DFT results

PBEsol run on VBaS3, slab model of the (110) surface, thickness ≈ 11 Å, Te substituted for the outermost S finished: DOS within ~0.2 eV of EF = 0.602 states/eV per atom, spin polarisation of the electronic states near the Fermi level = 71.89 %, largest local spin magnetic moment μ_spin = 0.507 μB
r²SCAN+SOC run on Al3NiCoIrZr3 (space group P3, trigonal), neutral Ir_{Zr} center, supercell size: 27 atoms, reference: pure elements (remark: doubtful: it includes the strain energy of another functional's geometry) finished: formation energy E_f = 1.55 eV